Simulation summary

We ran r2SCAN+rVV10 on Nb3S6Sn [P6_322] and found that its density ρ is 4.67 g/cm3, its E_compound − E_competing phases is -21 meV atom⁻¹, its E_coh is 5.42 eV atom⁻¹ and its N(EF) is 0.29 per eV per atom. When Nb3S6Sn (hexagonal, Sn-intercalated NbS2) is measured, the density is 4.707 g/cm³ (calculated from X-ray cell).
When B2BaO6Th [R-3c] is calculated with DFT (r2SCAN), the volume per atom is 15 Å^3/atom.
We ran DFT (r2SCAN) on Cl4NaTl [P2_1/c] and found that its net magnetization is 0.0 μB per atom.
We ran r2SCAN+U+rVV10 on NbWI2Cl4 [P-1] and found that its enthalpy of formation is -0.9 eV atom⁻¹.